Crystal & System & Functional & Remark & Reactant-complex free energy at 25 °C, referenced to the free reactants [kJ mol⁻¹] & First transition-state free energy referenced to the reactants at infinite separation (indium–oxygen bond formation, 25 °C) [kJ mol⁻¹] & Gibbs energy with respect to the infinitely separated reactants of the intermediate with the bond intact and a new group other than water coordinated to the metal at 25 °C [kJ mol⁻¹] & G_rel(TS2) at 25 °C (In–O bond rupture, isolated reactants = 0) [kJ mol⁻¹] & ΔG of the product complex vs. separated reactants (25 °C) [kJ mol⁻¹] \\
\hline
the aqueous cleavage of the In-O bond of In(OH)F(H2O)-OIn(OH)2(H2O) (a cluster model of In2O3) by H2O2 (keeping its O-O bond) & 3 further explicit waters, etchant at 1 mol/L, a path on which the metal first binds the new group & r2SCAN-D4/SMD//B3LYP-D4 & this method missed its lab check; includes the metal's uptake of water; the metal may hold too few waters; forms with a further bridge, which can be much lower, were left out & -76.1 & -52.4 & -75.0 & -36.4 & -50.3 \\